Relaxed structures from a DFT study of CCHCHC adsorbed on Si-terminated hexagonal MoSi2(10-11)

They can include metastable forms and reference structures, such as a clean host or a free molecule. Learned potentials proposed many of the starting structures, and made any amorphous part.

A slab (C4H2Mo18Si42), relaxed in rev-vdW-DF2 with the first 27 atoms held:
66
Lattice="10.3614 0 0 -1.1248 10.3002 0 0 0 22.5" pbc="T T F"
Si 4.466 0.665 6
Si 9.451 2.389 6.018
Si 7.545 4.098 6
Si 2.169 5.822 6.018
Si 0.262 7.532 6
Si 5.248 9.255 6.018
Si 1.502 1.751 6.596
Si 4.58 5.184 6.596
Si 7.659 8.617 6.596
Si 7.383 1.099 7.139
Mo 5.476 2.832 7.148
Si 0.1 4.532 7.139
Mo 8.555 6.265 7.148
Si 3.179 7.965 7.139
Mo 1.273 9.699 7.148
Mo 9.818 0.487 7.717
Mo 2.536 3.92 7.717
Mo 5.614 7.354 7.717
Si 3.408 1.566 8.296
Mo 8.417 3.292 8.287
Si 6.487 4.999 8.296
Mo 1.134 6.726 8.287
Si -0.796 8.433 8.296
Mo 4.213 10.159 8.287
Si 0.491 2.657 8.839
Si 3.57 6.09 8.839
Si 6.649 9.524 8.839
Si 1.39 0.372 9.378
Si 6.374 2.098 9.419
Si 4.47 3.798 9.364
Si 7.54 7.237 9.364
Si 2.156 8.974 9.418
Si 9.437 5.527 9.462
Si 8.79 1.476 10.071
Si 1.457 4.904 10.092
Si 4.592 8.354 10.058
Mo 2.346 2.549 10.514
Mo 5.414 5.983 10.471
Si 0.063 7.662 10.546
Mo 8.52 9.42 10.515
Si 4.284 0.83 10.552
Si 7.351 4.275 10.579
Mo 2.547 7.051 11.146
Mo 6.713 0.184 11.165
Mo 9.737 3.614 11.239
Mo 5.261 3.041 11.621
Mo 8.322 6.451 11.648
Mo 1.067 9.899 11.605
Si 3.429 4.727 11.74
Si 6.477 8.12 11.843
Si 0.263 1.203 11.868
Si 7.637 2.348 12.182
Si 3.477 9.301 12.214
Si 0.745 6.252 12.569
Si 6.123 5.141 12.793
Si 4.575 6.935 12.825
Si 3.35 1.606 12.884
Si 1.466 3.077 12.919
Si 7.585 10.237 12.87
Si -0.851 8.825 13.002
C 0.341 4.507 13.125
C -0.752 7.006 13.402
C 9.431 4.592 13.763
C 8.843 5.923 13.93
H 9.003 3.753 14.321
H 8.048 6.061 14.666

A slab (C4H2Mo18Si42), relaxed in rev-vdW-DF2 with the first 27 atoms held:
66
Lattice="10.3614 0 0 -1.1248 10.3002 0 0 0 22.5" pbc="T T F"
Si 4.466 0.665 6
Si 9.451 2.389 6.018
Si 7.545 4.098 6
Si 2.169 5.822 6.018
Si 0.262 7.532 6
Si 5.248 9.255 6.018
Si 1.502 1.751 6.596
Si 4.58 5.184 6.596
Si 7.659 8.617 6.596
Si 7.383 1.099 7.139
Mo 5.476 2.832 7.148
Si 0.1 4.532 7.139
Mo 8.555 6.265 7.148
Si 3.179 7.965 7.139
Mo 1.273 9.699 7.148
Mo 9.818 0.487 7.717
Mo 2.536 3.92 7.717
Mo 5.614 7.354 7.717
Si 3.408 1.566 8.296
Mo 8.417 3.292 8.287
Si 6.487 4.999 8.296
Mo 1.134 6.726 8.287
Si -0.796 8.433 8.296
Mo 4.213 10.159 8.287
Si 0.491 2.657 8.839
Si 3.57 6.09 8.839
Si 6.649 9.524 8.839
Si 1.388 0.373 9.364
Si 6.356 2.09 9.43
Si 4.468 3.8 9.364
Si 9.439 5.536 9.417
Si 7.542 7.242 9.366
Si 2.162 8.973 9.417
Si 8.773 1.477 10.061
Si 1.478 4.908 10.061
Si 4.56 8.336 10.084
Mo 2.343 2.55 10.474
Mo 8.497 9.431 10.483
Si 4.278 0.826 10.573
Si 7.354 4.231 10.575
Mo 5.425 5.962 10.559
Si 0.081 7.718 10.567
Mo 6.714 0.186 11.183
Mo 9.8 3.634 11.153
Mo 2.483 7.081 11.164
Mo 5.223 2.988 11.609
Mo 8.366 6.517 11.585
Mo 1.05 9.922 11.593
Si 3.363 4.715 11.738
Si 0.295 1.278 11.848
Si 6.443 8.124 11.838
Si 0.386 5.854 12.2
Si 7.664 2.383 12.345
Si 3.459 9.291 12.263
Si 8.77 0.008 12.847
Si 3.119 1.676 12.802
Si 1.52 3.481 12.821
Si 4.465 7.018 12.845
Si 9.402 8.617 12.829
Si 6.747 5.341 13.018
C 6.597 3.5 13.409
C 5.182 5.767 13.982
C 5.448 3.365 14.226
C 4.704 4.589 14.521
H 5.197 2.434 14.745
H 3.743 4.509 15.042

A slab (C4H2Mo18Si42), relaxed in rev-vdW-DF2 with the first 27 atoms held:
66
Lattice="10.3614 0 0 -1.1248 10.3002 0 0 0 22.5" pbc="T T F"
Si 4.466 0.665 6
Si 9.451 2.389 6.018
Si 7.545 4.098 6
Si 2.169 5.822 6.018
Si 0.262 7.532 6
Si 5.248 9.255 6.018
Si 1.502 1.751 6.596
Si 4.58 5.184 6.596
Si 7.659 8.617 6.596
Si 7.383 1.099 7.139
Mo 5.476 2.832 7.148
Si 0.1 4.532 7.139
Mo 8.555 6.265 7.148
Si 3.179 7.965 7.139
Mo 1.273 9.699 7.148
Mo 9.818 0.487 7.717
Mo 2.536 3.92 7.717
Mo 5.614 7.354 7.717
Si 3.408 1.566 8.296
Mo 8.417 3.292 8.287
Si 6.487 4.999 8.296
Mo 1.134 6.726 8.287
Si -0.796 8.433 8.296
Mo 4.213 10.159 8.287
Si 0.491 2.657 8.839
Si 3.57 6.09 8.839
Si 6.649 9.524 8.839
Si 1.39 0.37 9.4
Si 6.362 2.093 9.419
Si 4.481 3.8 9.374
Si 9.442 5.521 9.415
Si 7.542 7.225 9.376
Si 2.158 8.995 9.427
Si 8.794 1.46 10.044
Si 1.494 4.895 10.044
Si 4.521 8.343 10.131
Mo 2.353 2.566 10.511
Si 7.37 4.249 10.513
Mo 5.416 5.996 10.548
Mo 8.507 9.411 10.491
Si 4.252 0.83 10.571
Si 0.02 7.666 10.573
Mo 2.405 7.076 11.144
Mo 6.716 0.206 11.164
Mo 9.812 3.579 11.158
Mo 5.269 3.026 11.624
Mo 8.335 6.448 11.619
Si 6.52 8.236 11.711
Mo 1.095 9.892 11.7
Si 0.289 1.214 11.835
Si 3.482 4.783 11.807
Si 7.712 2.396 12.204
Si 0.315 5.736 12.17
Si 3.623 9.586 12.398
Si 6.615 4.841 12.785
Si 9.345 8.593 12.834
Si 8.787 0.039 12.881
Si 3.188 1.821 12.857
Si 1.421 3.51 12.862
C 2.389 8.281 12.861
C 2.085 5.528 12.98
Si 5.562 6.81 13.251
C 2.164 6.296 14.233
C 2.248 7.659 14.165
H 2.215 8.266 15.076
H 2.059 5.784 15.196

A slab (C4H2Mo18Si42), relaxed in rev-vdW-DF2 with the first 27 atoms held:
66
Lattice="10.3614 0 0 -1.1248 10.3002 0 0 0 22.5" pbc="T T F"
Si 4.466 0.665 6
Si 9.451 2.389 6.018
Si 7.545 4.098 6
Si 2.169 5.822 6.018
Si 0.262 7.532 6
Si 5.248 9.255 6.018
Si 1.502 1.751 6.596
Si 4.58 5.184 6.596
Si 7.659 8.617 6.596
Si 7.383 1.099 7.139
Mo 5.476 2.832 7.148
Si 0.1 4.532 7.139
Mo 8.555 6.265 7.148
Si 3.179 7.965 7.139
Mo 1.273 9.699 7.148
Mo 9.818 0.487 7.717
Mo 2.536 3.92 7.717
Mo 5.614 7.354 7.717
Si 3.408 1.566 8.296
Mo 8.417 3.292 8.287
Si 6.487 4.999 8.296
Mo 1.134 6.726 8.287
Si -0.796 8.433 8.296
Mo 4.213 10.159 8.287
Si 0.491 2.657 8.839
Si 3.57 6.09 8.839
Si 6.649 9.524 8.839
Si 1.387 0.377 9.371
Si 6.366 2.108 9.42
Si 4.484 3.802 9.365
Si 9.443 5.546 9.426
Si 7.545 7.23 9.378
Si 2.146 8.972 9.447
Si 8.765 1.458 10.047
Si 1.489 4.921 10.049
Si 4.529 8.357 10.14
Mo 2.347 2.589 10.481
Mo 5.424 5.992 10.499
Mo 8.497 9.409 10.482
Si 4.248 0.847 10.566
Si 7.359 4.271 10.571
Si 0.106 7.708 10.636
Mo 6.676 0.212 11.148
Mo 9.798 3.589 11.148
Mo 2.558 7.01 11.272
Mo 5.263 3.033 11.622
Mo 8.361 6.478 11.61
Mo 1.037 9.975 11.602
Si 0.241 1.231 11.797
Si 3.435 4.676 11.788
Si 6.566 8.243 11.8
Si 7.694 2.388 12.201
Si 0.31 5.734 12.219
Si 3.431 9.442 12.384
Si 3.196 1.802 12.836
Si 1.384 3.436 12.839
Si 8.747 0.022 12.876
Si 6.441 5.021 12.857
Si 5.052 6.895 12.921
Si 9.388 8.61 12.851
C 2.016 5.381 13.052
C 3.359 7.772 13.202
C 2.25 5.983 14.37
C 2.801 7.221 14.437
H 1.963 5.431 15.272
H 2.945 7.736 15.392

A slab (C4H2Mo18Si42), relaxed in rev-vdW-DF2 with the first 27 atoms held:
66
Lattice="10.3614 0 0 -1.1248 10.3002 0 0 0 22.5" pbc="T T F"
Si 4.466 0.665 6
Si 9.451 2.389 6.018
Si 7.545 4.098 6
Si 2.169 5.822 6.018
Si 0.262 7.532 6
Si 5.248 9.255 6.018
Si 1.502 1.751 6.596
Si 4.58 5.184 6.596
Si 7.659 8.617 6.596
Si 7.383 1.099 7.139
Mo 5.476 2.832 7.148
Si 0.1 4.532 7.139
Mo 8.555 6.265 7.148
Si 3.179 7.965 7.139
Mo 1.273 9.699 7.148
Mo 9.818 0.487 7.717
Mo 2.536 3.92 7.717
Mo 5.614 7.354 7.717
Si 3.408 1.566 8.296
Mo 8.417 3.292 8.287
Si 6.487 4.999 8.296
Mo 1.134 6.726 8.287
Si -0.796 8.433 8.296
Mo 4.213 10.159 8.287
Si 0.491 2.657 8.839
Si 3.57 6.09 8.839
Si 6.649 9.524 8.839
Si 1.379 0.374 9.345
Si 6.358 2.097 9.415
Si 4.47 3.808 9.371
Si 9.457 5.538 9.414
Si 7.552 7.231 9.37
Si 2.172 8.953 9.414
Si 8.769 1.47 10.061
Si 1.5 4.914 10.075
Si 4.542 8.343 10.103
Mo 2.337 2.55 10.505
Mo 5.425 5.995 10.525
Mo 8.531 9.41 10.491
Si 4.266 0.834 10.557
Si 7.348 4.26 10.55
Si 0.078 7.685 10.581
Mo 6.728 0.163 11.187
Mo 9.775 3.634 11.164
Mo 2.499 7.069 11.184
Mo 5.272 3.023 11.596
Mo 8.348 6.468 11.622
Si 6.472 8.131 11.745
Mo 1.056 9.915 11.665
Si 0.287 1.319 11.796
Si 3.354 4.625 11.87
Si 7.665 2.429 12.218
Si 0.374 5.792 12.222
Si 3.47 9.332 12.259
Si 8.771 0.073 12.827
Si 3.277 1.748 12.837
Si 1.442 3.421 12.883
Si 6.451 5.027 12.88
Si 9.133 8.505 12.887
Si 4.574 6.498 12.955
C 3.289 7.764 13.3
C 0.54 8.955 13.39
C 2.445 7.82 14.469
C 1.175 8.372 14.508
H 2.814 7.355 15.391
H 0.618 8.272 15.447
